We ran GGA-PBEsol on Pca2₁ ZrO$_2$ ((111) thin film, 0% biaxial misfit strain, collective polarization reversal with O²⁻ moving across the cation layers, via space group Pbcm) (remark: the same calculation in r2SCAN+rVV10 missed its lab check; real films switch at far lower fields) and found that its intrinsic coercive field for forward switching, from the steepest slope of the energy path is 14.6 MV/cm and its E$_c$,int from the path's maximum slope, backward direction is 14.6 MV/cm.

We ran r²SCAN on a Zn atom (bonded to 5 O; 3.23 Å from the defect) at an O vacancy holding one H (charge -1; as H on metal; the missing O was bonded to 2 Ga and 2 Zn; nearest metals Ga at 1.8 Å, Zn at 2.5 Å, Ga at 2.9 Å, In at 3.3 Å and Zn at 3.5 Å) in low-density amorphous InGaZnO$_4$ (5.24 g/cm³) (remark: such values missed their lab check; a learned potential made the glass; it may ionize in a larger cell; metals trap two of the electrons, and in HSE06 such forms are almost never as stable as charge +1; includes a lasting rearrangement of the glass) and found that its ⁶⁷Zn C_Q is 13.9 MHz and its EFG tensor asymmetry is 0.35.

We ran r2SCAN+rVV10 on r2SCAN geometries on the recoil ejection of F from the surface of initially bare Si(100), with buckled dimers (p(2×2)), then modified (added HF: 0.8 per nm²) (kick along the outward normal to the F atom, which has 1 F-Si bond to the surface and is outermost, 1.18 nm² cell at 0 K) (remark: the same calculation in r2SCAN missed its lab check on differences between elements' cohesive energies) and found that its unrelaxed removal energy of neutral F (all atoms fixed) is 5.83 eV.

We ran HSE on Fe at the Zn position in ZnO (most stable geometry for each charge state) (remark: not checked against measurements) and found that its relaxation volume (charge state +1, electron reservoir at the VBM) is 2.0 Å^3, its Ω$_{rel}$ for q = +1 with E$_F$ at the conduction-band minimum is 4.5 Å^3, its linear strain dependence of the formation energy under in-plane biaxial tension on (001), defect charge +1, Fermi level pinned at the valence band edge is -36 meV/% and its ∂E$_{form}$/∂ε for [100] uniaxial loading with free lateral relaxation, tensile strain positive, charge +1, Fermi energy at the VBM is -10 meV/%.

We ran r2SCAN-D4//PBE0-D3(BJ) on the gas-phase reaction ZnCl(dmae) → ZnCl + dmae (dmae: 2-dimethylaminoethoxo) (remark: not checked against measurements) and found that its enthalpy of bond dissociation at 298 K is 374.0 kJ mol⁻¹.

When the aqueous oxidation of the Si-Si bond of Si(OH)3-SiH2OH (a cluster model of silicon) by HO2⁻ (3 further explicit waters, etchant at 1 mol/L, an alternative to the lowest path found, multistep oxidation) is calculated with DLPNO-CCSD(T)/CBS//B3LYP-D4 plus ωB97M-V/SMD solvation (remark: this method missed its lab check), the Δ‡G at 25 °C (greatest increase from the reactants or any preceding local minimum) is 31.9 kJ mol⁻¹.

When the gas-phase reaction MgCp2 + HF → MgCpF + CpH is calculated with PBE0-D3(BJ) (remark: not checked against measurements), the enthalpy change of the reaction at 298 K is -18.6 kJ mol⁻¹ and the entropy of reaction, ΔS$_{rxn}$ (T = 298 K, P = 1 bar) is 33 J/(mol K).

We ran HISS on Zn at the Si position in α-quartz SiO$_2$ (space group P3$_2$21) (spin state with total moment 0 μB for defect charge 0 and 1 μB for defect charge -1) (remark: a lower electronic state was found; one vibration describes it poorly; such values missed their lab check) and found that its Huang–Rhys factor S for relaxation in charge state 0 from the geometry of charge state -1 is 57, its ħΩ (charge 0, 0/-1 configuration coordinate) is 54 meV, its Huang–Rhys factor S for relaxation in charge state -1 from the geometry of charge state 0 is 300 and its ħΩ (charge -1, 0/-1 configuration coordinate) is 18 meV.

We ran DFT-LDA on the polar Pca2₁ phase of HfO$_2$ with 6.25 cat.% Gd and 6.25 cat.% Ta (zero external stress, random alloy modelled by one Hf$_{28}$Gd$_2$Ta$_2$O$_{64}$ SQS) (remark: not checked against measurements) and found that its bulk modulus (Voigt–Reuss–Hill average) is 232 GPa and its isotropic aggregate shear modulus, (G$_V$ + G$_R$)/2 is 115 GPa.

We ran rev-vdW-DF2 on C$_2$H$_2$ on Cu(111) (remark: this method missed its lab check) and found that its E$_{ad}$ (negative = bound) is -1.47 eV and its formation energy relative to CH$_4$(g) and H$_2$(g) is 3.03 eV.

We ran r2SCAN+rVV10 on C on B's site beside P on N's site in free-standing monolayer h-BN (remark: the conduction band edge is a weakly bound state; such values missed their lab check) and found that its donor level (0/+1) below E$_c$ is 3.26 eV and its acceptor level (-1/0) below E$_c$ is 0.20 eV.

When Si(CH$_3$)$_3$(OH)(ads) → Si(CH$_3$)$_2$(OH)(ads) + CH$_3$(ads) on Ru(0001) is calculated with rev-vdW-DF2 (remark: not checked against measurements), the reaction energy for separately adsorbed reactants and products is -0.86 eV.

We ran RPA@PBEsol//r2SCAN+rVV10 on the reaction HCl(g) → HCl(surface, split or whole) on Si0.5Ge0.5(100)-(2×1), with one H on each dimer atom, after adsorbing 0.8 HCl per nm² (1.23 nm² cell) (remark: r2SCAN+rVV10 missed its lab check on metals; a rebuilt layer, which a real surface needn't reach; one random arrangement of the alloy) and found that its mean energy of reaction for building up this coverage from zero is -0.83 eV.

When an O atom (bonded to 3 In and 1 Ga; 2.88 Å from the defect) at an O vacancy holding one H (charge +1; as H on metal; the missing O was bonded to 2 In, 1 Ga and 1 Zn; nearest metals Zn at 1.9 Å, In at 2.2 Å, Ga at 2.4 Å, In at 2.6 Å and Zn at 3.1 Å) in amorphous In-Ga-Zn-O (In:Ga:Zn = 2:1:2) is calculated with LAK on r2SCAN geometries (remark: such values missed their lab check; a learned potential made the glass), the ¹⁷O quadrupolar coupling constant C_Q is -1.06 MHz.

We ran B2GP-PLYP-D3(BJ)//ωB97X-D3(BJ) on the gas-phase reaction e + PtS → S⁺ + Pt + 2e (remark: not checked against measurements; includes a large, rough spin-orbit shift; a ground state's spin is unsure) and found that its minimum energy thermochemically required for the reaction at 0 K is 14.38 eV.

When the Al atom adsorbed on Al–Zr-terminated L12-Al$_3$Zr(100) (unreconstructed, termination with the lowest surface energy) is calculated with GGA-PBEsol (remark: not checked against measurements), the effective formation energy with chemical potentials set by the stoichiometric bulk crystal at 300 °C is 1.06 eV.